| compound | space group | case | method | remark | result |
|---|---|---|---|---|---|
| S2Se | #5 | electron transport | r²SCAN with spin–orbit coupling | - | maximum power factor divided by relaxation time at room temperature with a Seebeck coefficient magnitude of at least 100 μV/K 15 ×10¹⁰ W/(m K² s) |
| GeOSe2Sr | #19 | holes in the valence band | HSE06 with spin–orbit coupling | - | (PF/τ)_max (300 K) 3.4 ×10¹⁰ W/(m K² s); (PF/τ)_max (600 K) 7.0 ×10¹⁰ W/(m K² s); (PF/τ)_max (900 K) 11 ×10¹⁰ W/(m K² s) |
| AsBaSe2 | #5 | holes in the valence band | r²SCAN with spin–orbit coupling | - | (PF/τ)_max (300 K) 26 ×10¹⁰ W/(m K² s); (PF/τ)_max (600 K) 39 ×10¹⁰ W/(m K² s); (PF/τ)_max (900 K) 42 ×10¹⁰ W/(m K² s) |
| CNNaS | #62 | holes in the valence band | r²SCAN with spin–orbit coupling | - | (PF/τ)_max (300 K) 12 ×10¹⁰ W/(m K² s); (PF/τ)_max (600 K) 23 ×10¹⁰ W/(m K² s); (PF/τ)_max (900 K) 33 ×10¹⁰ W/(m K² s) |
| Mg5Se4Te | #119 | electron transport | HSE06 with spin–orbit coupling | - | (PF/τ)_max (300 K) 1.9 ×10¹⁰ W/(m K² s); (PF/τ)_max (600 K) 5.1 ×10¹⁰ W/(m K² s); (PF/τ)_max (900 K) 8.8 ×10¹⁰ W/(m K² s) |
| Cl4Cs2Yb | #139 | electron transport | r²SCAN with spin–orbit coupling | The undoped crystal's own electrons and holes change the coefficient by 10 μV/K or more up to 10¹⁹ per cm³ at 600 K and up to 10²⁰ at 900 K, and the second set's often at heavier doping and lower temperature too. Those values hang on the gap, and on giving electrons and holes the same relaxation time. r2SCAN usually makes a gap too narrow. HSE06 gives these bands a gap of 2.19 eV | maximum power factor divided by relaxation time at room temperature with a Seebeck coefficient magnitude of at least 100 μV/K 2.7 ×10¹⁰ W/(m K² s); maximum power factor divided by relaxation time at 600 K with a Seebeck coefficient magnitude of at least 100 μV/K 9.5 ×10¹⁰ W/(m K² s) |
| zinc blende InSb | - | electron transport | HSE06 with spin–orbit coupling | - | maximum power factor divided by relaxation time at 600 K with a Seebeck coefficient magnitude of at least 100 μV/K 1.2 ×10¹⁰ W/(m K² s) |
| Ge3SSe2 | #12 | holes in the valence band | HSE06 with spin–orbit coupling | - | maximum power factor divided by relaxation time at room temperature with a Seebeck coefficient magnitude of at least 100 μV/K 3.8 ×10¹⁰ W/(m K² s); maximum power factor divided by relaxation time at 600 K with a Seebeck coefficient magnitude of at least 100 μV/K 13 ×10¹⁰ W/(m K² s) |
| Ag2Bi2O2SeS | P4mm | electrons | HSE06 with spin–orbit coupling | - | (PF/τ)_max (300 K) 2.3 ×10¹⁰ W/(m K² s); (PF/τ)_max (600 K) 7.6 ×10¹⁰ W/(m K² s); (PF/τ)_max (900 K) 16 ×10¹⁰ W/(m K² s) |
| FePtSn2Ta2 | #122 | electron transport | r²SCAN with spin–orbit coupling | The undoped crystal's own electrons and holes change the coefficient by 10 μV/K or more up to 10¹⁸ per cm³ at 900 K, and the second set's often at heavier doping and lower temperature too. Those values hang on the gap, and on giving electrons and holes the same relaxation time. HSE06 gives these bands a gap of 1.33 eV | (PF/τ)_max (300 K) 7.4 ×10¹⁰ W/(m K² s); (PF/τ)_max (600 K) 17 ×10¹⁰ W/(m K² s); (PF/τ)_max (900 K) 31 ×10¹⁰ W/(m K² s) |
| Cu2S3Si | #36 | holes in the valence band | r²SCAN with spin–orbit coupling | - | (PF/τ)_max (300 K) 7.2 ×10¹⁰ W/(m K² s); (PF/τ)_max (600 K) 24 ×10¹⁰ W/(m K² s); (PF/τ)_max (900 K) 41 ×10¹⁰ W/(m K² s) |
| C16H16CdO10S | #5 | electron transport | r²SCAN with spin–orbit coupling | The electrons are so heavy that they may hop rather than move in bands, which the calculation assumes | (PF/τ)_max (300 K) 3.6 ×10¹⁰ W/(m K² s); (PF/τ)_max (600 K) 2.7 ×10¹⁰ W/(m K² s); (PF/τ)_max (900 K) 2.2 ×10¹⁰ W/(m K² s) |
| KHSeO3 | P-1 | electrons | r²SCAN with spin–orbit coupling | - | (PF/τ)_max (300 K) 10 ×10¹⁰ W/(m K² s); (PF/τ)_max (600 K) 24 ×10¹⁰ W/(m K² s); (PF/τ)_max (900 K) 34 ×10¹⁰ W/(m K² s) |
| Cd2Hg2Se5Zn | #119 | holes in the valence band | HSE06 with spin–orbit coupling | - | (PF/τ)_max (300 K) 4.9 ×10¹⁰ W/(m K² s); (PF/τ)_max (600 K) 15 ×10¹⁰ W/(m K² s); (PF/τ)_max (900 K) 28 ×10¹⁰ W/(m K² s) |
| Al2As3Ga | #9 | electron transport | HSE06 with spin–orbit coupling | - | maximum power factor divided by relaxation time at room temperature with a Seebeck coefficient magnitude of at least 100 μV/K 9.6 ×10¹⁰ W/(m K² s); maximum power factor divided by relaxation time at 600 K with a Seebeck coefficient magnitude of at least 100 μV/K 32 ×10¹⁰ W/(m K² s) |
| CsPrS2 | #166 | holes in the valence band | r²SCAN with spin–orbit coupling | - | (PF/τ)_max (300 K) 14 ×10¹⁰ W/(m K² s); (PF/τ)_max (600 K) 37 ×10¹⁰ W/(m K² s); (PF/τ)_max (900 K) 55 ×10¹⁰ W/(m K² s) |
| SSe3Si2 | #8 | holes in the valence band | r²SCAN with spin–orbit coupling | - | (PF/τ)_max (300 K) 11 ×10¹⁰ W/(m K² s); (PF/τ)_max (600 K) 23 ×10¹⁰ W/(m K² s); (PF/τ)_max (900 K) 31 ×10¹⁰ W/(m K² s) |
| PtSe2 | #166 | electron transport | HSE06 with spin–orbit coupling | - | (PF/τ)_max (300 K) 29 ×10¹⁰ W/(m K² s); (PF/τ)_max (600 K) 81 ×10¹⁰ W/(m K² s); (PF/τ)_max (900 K) 140 ×10¹⁰ W/(m K² s) |
| rutile O2Pt | #136 | holes in the valence band | HSE06 with spin–orbit coupling | - | maximum power factor divided by relaxation time at room temperature with a Seebeck coefficient magnitude of at least 100 μV/K 4.8 ×10¹⁰ W/(m K² s) |
| O3RbV | #57 | electron transport | r²SCAN with spin–orbit coupling | The electrons are so heavy that they may hop rather than move in bands, which the calculation assumes | (PF/τ)_max (300 K) 12 ×10¹⁰ W/(m K² s); (PF/τ)_max (600 K) 17 ×10¹⁰ W/(m K² s); (PF/τ)_max (900 K) 18 ×10¹⁰ W/(m K² s) |
| F6InScSn | #156 | electron transport | HSE06 with spin–orbit coupling | - | maximum power factor divided by relaxation time at room temperature with a Seebeck coefficient magnitude of at least 100 μV/K 4.0 ×10¹⁰ W/(m K² s) |
| Ba2SSe3 | #1 | electron transport | r²SCAN with spin–orbit coupling | The undoped crystal's own electrons and holes change the coefficient by 10 μV/K or more up to 10¹⁸ per cm³ at 900 K, and the second set's often at heavier doping and lower temperature too. Those values hang on the gap, and on giving electrons and holes the same relaxation time. r2SCAN usually makes a gap too narrow. HSE06 gives these bands a gap of 1.67 eV | (PF/τ)_max (300 K) 52 ×10¹⁰ W/(m K² s); (PF/τ)_max (600 K) 87 ×10¹⁰ W/(m K² s); (PF/τ)_max (900 K) 120 ×10¹⁰ W/(m K² s) |
| Bi(SeO3)Cl | P212121 | electrons | r²SCAN with spin–orbit coupling | - | (PF/τ)_max (300 K) 9.2 ×10¹⁰ W/(m K² s); (PF/τ)_max (600 K) 15 ×10¹⁰ W/(m K² s); (PF/τ)_max (900 K) 18 ×10¹⁰ W/(m K² s) |
| Bi2InO6Y | #14 | electron transport | HSE06 with spin–orbit coupling | - | (PF/τ)_max (300 K) 11 ×10¹⁰ W/(m K² s); (PF/τ)_max (600 K) 21 ×10¹⁰ W/(m K² s); (PF/τ)_max (900 K) 26 ×10¹⁰ W/(m K² s) |
| AgAlO4Si | #82 | electron transport | HSE06 with spin–orbit coupling | - | (PF/τ)_max (300 K) 2.8 ×10¹⁰ W/(m K² s); (PF/τ)_max (600 K) 7.9 ×10¹⁰ W/(m K² s); (PF/τ)_max (900 K) 14 ×10¹⁰ W/(m K² s) |
| N3VZn2 | #36 | holes in the valence band | HSE06 with spin–orbit coupling | - | (PF/τ)_max (300 K) 10 ×10¹⁰ W/(m K² s); (PF/τ)_max (600 K) 27 ×10¹⁰ W/(m K² s); (PF/τ)_max (900 K) 44 ×10¹⁰ W/(m K² s) |
| Ca3MoO6 | #148 | holes in the valence band | HSE06 with spin–orbit coupling | The holes are so heavy that they may hop rather than move in bands, which the calculation assumes | (PF/τ)_max (300 K) 16 ×10¹⁰ W/(m K² s); (PF/τ)_max (600 K) 22 ×10¹⁰ W/(m K² s); (PF/τ)_max (900 K) 22 ×10¹⁰ W/(m K² s) |
| BaMo3O10 | P21/c | electrons | HSE06 with spin–orbit coupling | - | (PF/τ)_max (300 K) 11 ×10¹⁰ W/(m K² s); (PF/τ)_max (600 K) 19 ×10¹⁰ W/(m K² s); (PF/τ)_max (900 K) 22 ×10¹⁰ W/(m K² s) |
| Y2Ge2O7 | P43212 | electrons | HSE06 with spin–orbit coupling | - | (PF/τ)_max (300 K) 2.8 ×10¹⁰ W/(m K² s); (PF/τ)_max (600 K) 7.9 ×10¹⁰ W/(m K² s); (PF/τ)_max (900 K) 14 ×10¹⁰ W/(m K² s) |
| AuCsSe3 | #15 | electron transport | HSE06 with spin–orbit coupling | - | maximum power factor divided by relaxation time at room temperature with a Seebeck coefficient magnitude of at least 100 μV/K 2.7 ×10¹⁰ W/(m K² s); maximum power factor divided by relaxation time at 600 K with a Seebeck coefficient magnitude of at least 100 μV/K 19 ×10¹⁰ W/(m K² s) |
| CaCl2·2H2O | Pbcn | holes | HSE06 with spin–orbit coupling | - | (PF/τ)_max (300 K) 30 ×10¹⁰ W/(m K² s); (PF/τ)_max (600 K) 36 ×10¹⁰ W/(m K² s); (PF/τ)_max (900 K) 32 ×10¹⁰ W/(m K² s) |
| AgBi2CuO2Se2 | #115 | electron transport | HSE06 with spin–orbit coupling | - | (PF/τ)_max (300 K) 3.3 ×10¹⁰ W/(m K² s); (PF/τ)_max (600 K) 13 ×10¹⁰ W/(m K² s); (PF/τ)_max (900 K) 31 ×10¹⁰ W/(m K² s) |